| formula | space group | system | theory | remark | result |
|---|---|---|---|---|---|
| the (11-28)[1-100] symmetric tilt grain boundary in hcp Ru | - | - | r²SCAN | - | shortest Ru-Ru distance 2.45 Å |
| AlN(0001) with co-adsorbed H on surrounding sites | - | reaction C2H5* → C2H5(g) (desorption of a radical) at a surface Al atom, H on 3 of every 4 surface atoms, including a neighbouring Al, 1.00 nm² slab cell | ωB97M-V//r2SCAN+rVV10 | not checked against measurements | desorption energy 4.20 eV |
| aqueous [NbO(OH)4(H2O)]⁻ | - | distorted octahedral, singlet | ωB97M-V/SMD//B3LYP-D4 with no outer waters | - | intrinsic atomic orbital charge on Nb 1.81 e; mean intrinsic atomic orbital charge per hydroxide ligand -0.53 e; intrinsic atomic orbital charge on the oxo ligand -0.79 e; intrinsic atomic orbital charge on the water ligand 0.08 e; intrinsic atomic orbital charge on the most positive H 0.420 e |
| wurtzite GaN | P63mc | Si on Ga's site, charge +1, no free-carrier scattering, 1e20 defects/cm³, averaged over directions | r2SCAN + T-matrix and Boltzmann transport | this method missed its lab check on dopants that give free carriers; the defect's scattering is probably a little low | lattice thermal conductivity at 300 K (with only the defect's force-constant change) 188 W/(m K) |
| amorphous In-Zn oxide (In:Zn = 1:5) | - | In atom (neighbours O at 2.07, 2.07, 2.09, 2.12 and 2.50 Å; nearest metal Zn at 3.13 Å; 3.57 Å from the defect) at interstitial H (charge 0; as H on metal; nearest metals Zn at 1.7 Å, Zn at 1.7 Å, Zn at 2.6 Å, Zn at 2.8 Å and Zn at 2.9 Å) | r²SCAN | a learned potential made the glass; this method's Ga and In couplings were 30 to 70% too small in two measured radicals; the isotropic part lacks core polarization; this form is never the stable one in HSE06 | isotropic ¹¹⁵In hyperfine coupling -30.0 MHz; principal ¹¹⁵In hyperfine value (smallest in size) -29.4 MHz; principal ¹¹⁵In hyperfine value (middle in size) -29.8 MHz; principal ¹¹⁵In hyperfine value (largest in size) -30.7 MHz |
| beta-Si3N4 | - | nearest-neighbor V_N–V_Si pair, N site with Si coordination number 3 and average bond distance 1.73 Å, supercell moment 1 μB for charge -2, 0 μB for charge -3 | DD-r2SCAN | one charge is never the lowest (negative U); from an extrapolated curve; such barriers missed their lab check, and real ones can be far lower | classical capture barrier from the configuration-coordinate curves (hole capture at charge -3) 1.96 eV |
| vapor-phase ligand metathesis of B(CH3)3 with SiH2Cl2 giving BCl(CH3)2 and SiH2ClCH3 | - | - | transition-state theory with Eckart tunneling on PW6B95-D3(BJ)//ωB97X-D3(BJ) | not checked against measurements | log10 of the rate constant in cm³ molecule⁻¹ s⁻¹ (100 °C, high-pressure limit) -37.7; log10 of the rate constant in cm³ molecule⁻¹ s⁻¹ (200 °C, high-pressure limit) -32.9; log10 of the rate constant in cm³ molecule⁻¹ s⁻¹ (300 °C, high-pressure limit) -29.8; log10 of the rate constant in cm³ molecule⁻¹ s⁻¹ (400 °C, high-pressure limit) -27.5 |
| amorphous Ta2O5 with 4.7 OH/nm² | - | reaction O-H* + MoO2Cl2 → O-MoO2Cl* + HCl at a full inhibitor layer of trimethoxy(propyl)silane (bound by Si(nPr)(OMe)3 + H* → SiC5H13O2* + CH4O; 1.6 per nm²), less one molecule per cell,, 1.27 nm² supercell | rev-vdW-DF2//r2SCAN+rVV10 | not checked against measurements; one patch of a glass that a learned potential made; the slab has a lower form | reaction energy (from the separated reactants to the separated products) -0.07 eV |
| trigonal O2 Si1 | P3121, #152 | α-quartz phase, sheared on the (0001) plane in the [-12-10] direction, remaining stresses relaxed to zero | PBEsol | the indices depend on the axes' setting, which may be turned 180° about c from the usual one | true shear stress (at 1.4% shear strain) 0.62 GPa; true shear stress (at 3.5% shear strain) 1.54 GPa; true shear stress (at 7% shear strain) 3.00 GPa; true shear stress (at 10.5% shear strain) 4.64 GPa |
| amorphous In-Ga-O with In:Ga = 1:2 | - | In atom (neighbours O at 2.12, 2.13, 2.18, 2.21, 2.29 and 2.39 Å; nearest metal Ga at 3.25 Å; 4.34 Å from the defect) at interstitial H (charge 0; as H on metal; nearest metals Ga at 2.1 Å, Ga at 2.5 Å, In at 2.5 Å, Ga at 2.6 Å and Ga at 3.1 Å) | HSE06 on r2SCAN geometries | a learned potential made the glass; this method's Ga and In couplings were 30 to 70% too small in two measured radicals; the isotropic part lacks core polarization; this form is never the stable one in HSE06 | isotropic ¹¹⁵In hyperfine coupling 26.0 MHz; principal ¹¹⁵In hyperfine value (smallest in size) 23.4 MHz; principal ¹¹⁵In hyperfine value (middle in size) 23.8 MHz; principal ¹¹⁵In hyperfine value (largest in size) 30.7 MHz |
| cubic In2O3 | - | O_i, charge -1, spin 1/2, about C1 symmetry, nucleus: In with 7 O at 2.14 to 2.38 Å, 2.38 Å from the atom with the most spin | r2SCAN on HSE06 geometries | this charge is never the stable one; the isotropic part lacks core polarization | isotropic ¹¹⁵In hyperfine coupling a -158 MHz; axial ¹¹⁵In hyperfine coupling b (A∥ = a + 2b) 3.90 MHz |
| amorphous Ga-Zn-O with Ga:Zn = 5:1 | - | O atom (of a hydroxyl; neighbours Ga at 1.96 Å (which has 5 O), Ga at 2.02 Å (5 O), Ga at 2.30 Å (5 O); H at 0.974 Å; 0.97 Å from the defect) at interstitial H (charge -1; as a hydroxyl; nearest metals Ga at 2.5 Å, Ga at 2.6 Å, Ga at 2.6 Å, Ga at 2.7 Å and Ga at 2.8 Å) | LAK on r2SCAN geometries | such values missed their lab check; a learned potential made the glass; metals trap two of the electrons, and in HSE06 such forms are almost never as stable as charge +1 | quadrupole coupling C_Q of ¹⁷O -7.13 MHz; field-gradient asymmetry η 0.32 |
| isolated neutral Rh–Te atom pair | - | most stable electronic state found, E = 0 for the dissociated atoms | scalar-relativistic LDA | not checked against measurements | interaction energy (0.35 Å apart) 8851.9 eV; interaction energy (0.4 Å apart) 6106.5 eV; interaction energy (0.45 Å apart) 4411.0 eV; interaction energy (0.5 Å apart) 3282.1 eV; interaction energy (0.6 Å apart) 1866.7 eV; interaction energy (0.7 Å apart) 1070.6 eV |
| reaction Mo(CH2CHCH2)Cp(CO)2* → Mo(CH2CHCH2)Cp(CO)* + CO* on Mo(110) | - | - | harmonic transition-state theory on RPBE//rev-vdW-DF2 | it probably has a faster way to split | log10 of the forward rate constant in s⁻¹ (200 °C) 8.7; log10 of the forward rate constant in s⁻¹ (300 °C) 9.5; log10 of the forward rate constant in s⁻¹ (400 °C) 10.0; log10 of the backward rate constant in s⁻¹ (300 °C, per site at unit coverages) 5.8; log10 of the reaction probability per collision from the gas (300 °C) 0.0 |
| In-Ga-Zn oxide (amorphous, 3:1:2 metal atomic ratio) | - | In atom (bonded to 5 O; to 6 O without the defect; 2.51 Å from the defect) at an O vacancy (charge +2; the missing O was bonded to 2 In and 2 Zn; nearest metals Zn at 2.1 Å, In at 2.4 Å, In at 2.5 Å, Zn at 2.5 Å and In at 3.2 Å) | HSE06 on r2SCAN geometries | such values missed their lab check, which had only other elements; a learned potential made the glass; the sign means little, as η is near 1 | quadrupole coupling C_Q of ¹¹⁵In -254 MHz |
| hydroxylated monoclinic ZrO2(-111), with 4.5 bridging OH per nm² | - | band of the O-H stretch of OH bonded to two Zr (6 modes per cell), 1.3 nm² cell | r2SCAN+rVV10 | such values missed their lab check in r2SCAN+rVV10 | harmonic wavenumber of the band's lowest mode 3746 cm-1; harmonic wavenumber of the band's highest mode 3777 cm-1 |
| gas-phase ionizing electron–SiCl3(OCH2CF3) collision yielding Cl + SiCl2(OCH2CF3)⁺ + 2e with the ion in a rearranged structure | - | - | r2SCAN-D4//ωB97X-D3(BJ) | not checked against measurements | thermochemical threshold energy at 0 K 11.36 eV |
| N occupying the oxygen site in amorphous 3:1:1 In-Ga-Zn oxide | - | mean value over the sites | HISS | a learned potential made the glass; not checked against measurements, and a related check on crystals missed | transition level below conduction band (+1/-1) 0.91 eV; transition level above valence band (+1/-1) 2.22 eV |
| gaseous MnH(CO)5 | - | name: pentacarbonylhydridomanganese | PBE0-D3(BJ)//ωB97X-D3(BJ) | not checked against measurements | adiabatic electron affinity 0.53 eV; anion vertical detachment energy 2.07 eV |
| thermal ALD of Ir on Ir(211) from Ir(acac)(CO)2, then O2 | - | doses: 10 Pa for 2 s then 100 Pa for 10 s, with 5 s purges, acac: acetylacetonate | a mean-field microkinetic model on r2SCAN+rVV10//rev-vdW-DF2 (worse than guessing on published processes) | this model missed its lab check; every site acts as a step edge in the model; the precursor already loosens a ligand as it lands; the model has no sink for the precursor's carbon, so any that stays limits growth; no growth of Ir, with solid C favoured; that may be false, as this functional puts deposition too far uphill; not yet steady | net Ir growth per cycle (100 °C) 0.0087 atoms/nm² |
| monolayer MoS2, after adsorbing 8.6 O per nm² | - | 1.40 nm² cell | r2SCAN+rVV10 | a rebuilt layer, which a real surface needn't reach | mean Bader charge before the modification (lifted surface Mo bonded to 5 O of the added atoms) 1.33 e; mean Bader charge after the modification (lifted surface Mo bonded to 5 O of the added atoms) 2.50 e |
| dimerized Si(100) (2×1) fully covered by OH/H pairs, one per dimer, with the OH groups in line along one side of the row | - | N atom (in C6H16HfN2; bonded to 2 C and Hf; one of 2 alike) of the adsorbed product of the step O-H* + O-Hf(NEtMe)3* → (O)2Hf(NEtMe)2* + HNEtMe (earlier: Hf(NEtMe)4 binds at O-H and loses NEtMe as HNEtMe), adsorbed at an areal density of 0.85/nm² | r2SCAN on r2SCAN+rVV10 geometries | the product may have lower forms | Bader charge of N (ground state) -1.31 e; Bader charge of N (with the core hole, counting its charge) -1.20 e; adsorbate's gain of Bader electrons with the core hole (which overstates the charge transfer) 0.18; range of the initial-state N 1s shifts over the like atoms (highest less lowest) 0.16 eV |
| monoclinic Ga1 In1 O4 Zn1 | P2/m, #10 | F_i, no cation disorder, net spin moment per supercell 1 μB in charge state 0 and 0 μB in charge state -1 | HSE06 | - | mass-weighted displacement ΔQ between the charge states (0/-1) 5.18 amu^½ Å; largest displacement of an atom between the charge states (0/-1) 0.63 Å |
| cubic Al1 Ru1 | Pm-3m, #221 | free-standing (110) nanofilm (thickness 1.48 nm), at 300 K, for charge transport in the [1-10] direction in a slab of 7 atomic planes | PBEsol on rescaled r2SCAN geometries | not checked against measurements; functionals differ widely on its moments | ballistic conductance per width 17.2 G₀/nm; ballistic conductance per cross-sectional area 0.903 ×10¹⁵ S/m²; ratio to the bulk's ballistic conductance per area 0.659; ratio to the bulk's conductivity (at the same constant relaxation time) 0.534 |